Calculated properties

Within HSE06 on r²SCAN geometries, a Zn atom (bonded to 4 O at 1.88 to 2.08 Å) in InGaZnO$_{4}$ (amorphous, low density, 4.75 g/cm³) (defect-free, quenched sample 7) (remark: such values missed their lab check; a learned potential made the glass) is found to have a quadrupole coupling C_Q of ⁶⁷Zn of -26.8 MHz.